Calculated properties

Crystal, Space group, System, Functional, Remark, Result
the gas-phase dissociation GaMe2(OSiMe3)⁻ → GaMe(OSiMe3) + CH3⁻, -, -, ωB97M-V//ωB97X-D3(BJ), not checked against measurements, D(0 K) 3.29 eV
hafnium oxide (HfO₂), -, "struck O lattice atom, monoclinic baddeleyite structure, axes a < b < c, β = 99°, bonded to 3 Hf, 192-atom cell at 0 K, kicked along [0.79 -1 0.68], 33° from pointing at a bonded neighbour, on a line that passes 1.0 Å from the O atom 2.6 Å ahead", r²SCAN molecular dynamics, -, peak kinetic energy of any non-PKA atom (11.9 eV recoil) 0.8 eV; peak kinetic energy of any non-PKA atom (14.3 eV recoil) 1.0 eV; peak kinetic energy of any non-PKA atom (17.2 eV recoil) 1.3 eV; peak kinetic energy of any non-PKA atom (20.6 eV recoil) 1.7 eV; peak kinetic energy of any non-PKA atom (24.8 eV recoil) 2.0 eV; peak kinetic energy of any non-PKA atom (27.1 eV recoil) 2.2 eV
gas-phase dissociative ionization e⁻ + RuCpMe(CO)2 → RuCpMe(CO) + CO⁺ + 2 e⁻, -, -, PBE0-D3(BJ)//ωB97X-D3(BJ), not checked against measurements, 0 K thermochemical threshold energy 16.24 eV
barium magnesium germanide (BaMgGe), P4/nmm, r2SCAN-relaxed structure, PBEsol + Boltzmann transport with a constant mean free path, the same calculation in r2SCAN missed its lab check; the mean Hall coefficient's sign depends on the scattering that is assumed; so anisotropic that a polycrystal's value can lie far from the mean, "ordinary Hall coefficient R0 at 295 K in a weak field parallel to a (negative for electron-like carriers) -33.0 ×10⁻¹⁰ m³/C; normal Hall coefficient at 295 K in a weak magnetic field parallel to c (negative for n-type conduction) 49.3 ×10⁻¹⁰ m³/C; ordinary Hall coefficient R0 in the weak-field limit at 295 K, averaged over directions (negative for electron-like carriers) -5.54 ×10⁻¹⁰ m³/C"
formation of PH₃ and GaBr(OH)₂(H₂O) from HBr and Ga(OH)₂(PH₂)(H₂O) in aqueous solution, -, "1 M undissociated species in pure water, implicit solvent only", ωB97M-V/C-PCM//B3LYP-D4, checked against only a few measurements, free energy of reaction ΔGr (T = 25 °C) -90.8 kJ/mol
process ZrCl₄(PH₃)(g) + e⁻ → ZrCl₃(PH₃)(g) + Cl⁺(g) + 2e⁻, -, -, r²SCAN-D4//ωB97X-D3(BJ), not checked against measurements, 0 K thermochemical threshold energy 17.74 eV
monoclinic NbTe₂, C2/m, "crystal structure from r²SCAN, cell edges b, c, a in order of increasing length", HSE, "without dispersion, so weakly bound layers or chains may lie too far apart", constant-mean-free-path ρλ (harmonic mean over the three principal axes) 41.8 ×10⁻¹⁶ Ω m²
α-quartz SiO₂, P3₂21, "Mg at the Si position, lowest-energy configuration for each charge state", r²SCAN, not checked against measurements, "lowest principal value of the defect elastic dipole, q = -2, Fermi energy at the valence-band maximum (expansion positive) 0.9 eV; intermediate principal double-force moment of the defect (elastic dipole, positive = expansive), charge -2, Fermi level at the top of the valence band 1.7 eV; largest principal value of the elastic dipole tensor in charge state -2 with the Fermi level at the VBM (positive for lattice expansion) 7.7 eV"
reaction Ti(N(CH3)2)3Cp(g) + Al(C2H5)3(g) → TiAl(s) + 7 C2H4(g) + 3 HCN(g) + 7/2 H2(g), -, -, ωB97M(2) with measured sublimation enthalpies and rev-vdW-DF2's formation energy of the solid, the same calculation in ωB97M-V missed its lab check, enthalpy of reaction at 298 K 9.62 eV
free-standing (010) slab of polar orthorhombic (Pca21) Hf₀.₅Zr₀.₅O₂ with 8 cation layers, -, "polarization along the c axis, alternating Hf/Zr layers, bare surfaces", HSE06 on r²SCAN+rVV10 geometries, not checked against measurements; the k-mesh can miss a band edge, Eea relative to the bulk conduction-band edge (mean of both sides) 2.71 eV
wurtzite BeO, P6₃mc, "As at the O position, charge state -1, free-carrier scattering neglected, defect concentration 1 × 10²⁰ cm⁻³, directionally averaged", r²SCAN + T-matrix and Boltzmann transport, this method missed its lab check on dopants that give free carriers; the defect's scattering is probably a little low; the change in the bonds probably reaches beyond the atoms calculated, lattice thermal conductivity κL at room temperature for a boundary mean free path of 20 nm 39.0 W/mK; lattice thermal conductivity κL at room temperature for a boundary mean free path of 100 nm 74.1 W/mK; lattice thermal conductivity κL at room temperature for a boundary mean free path of 1000 nm 107 W/mK
Ru(0001) surface with a 1/4 ML p(2×2) oxygen adlayer in hcp hollow sites, -, "N atom (bonded to O, and to Ru of the surface) of intact adsorbed NO, adsorbed at a surface density of 0.99 × 10¹⁴ per cm²", r²SCAN ΔSCF on r²SCAN+rVV10 geometries, -, N 1s core-level binding energy relative to EF (calibrated against one experimental peak) 400.32 eV